crystal	space group	functional	n-type doping limit below the conduction-band bottom [eV]	p-type doping limit above the valence-band top [eV]
Cu2Ga2Te3S	C2	the study of doping limits (r²SCAN+rVV10, against HSE06's band edges)	0.721	-0.32